Computed values

Q: What does r²SCAN with semicore states give for an O atom (bonded to 4 Zn at 1.91 to 2.07 Å) in amorphous mixed oxide of indium, gallium and zinc in the atomic proportions 2:1:3 (pristine structure from quench run 4) (remark: such values missed their lab check; a learned potential made the glass; the sign means little, as η is near 1)?
A: The NQCC C_Q for ¹⁷O is -1.42 MHz.

Task: estimate the optB88-vdW//rev-vdW-DF2 result for the reaction HfCpNCl2* → HfNCl2* + (Cp)* on Hf/N-terminated HfN(100) (remark: this method puts whole depositions too far uphill).
Answer: ΔEr (each adsorbed species calculated separately) -0.20 eV

Q: What does r²SCAN+rVV10 give for the etch step PF3(g) → F (on 2 Mg) + PF2 (on 2 Mg and 1 O), with the surface's Mg-O parted (PF3 breaking its P-F bond) on bare MgO(100) (1.41 nm² cell) (remark: not checked against measurements; the path starts from an adduct; the saddle covers only a later part of the step; the saddle may be that of another motion)?
A: The kinetic barrier from the starting point of the reaction pathway is 1.10 eV and the ETS (relative to separated reactants) is -0.31 eV.

Q: What does HSE06 ΔSCF on r²SCAN+rVV10 geometries give for a Cl atom (in ClZr; bonded to Zr) of the adsorbed product of the step O-H* + (O)2ZrCl2* → (O)3ZrCl* + HCl (earlier: ZrCl4 binds at O-H and loses Cl as HCl, then the grafted group loses Cl as HCl to another O-H) on hydroxyl-terminated α-Al2O3(0001) at a bridging OH coverage of 15.3 nm⁻² (surface coverage 0.73 nm⁻²) (remark: its lab check passed, but had no case like this; the product may have lower forms)?
A: The Cl 2p3/2 core ionization energy (relative to the vacuum level of the surface with no adsorbate, calibrated using one experimental peak) is 202.89 eV.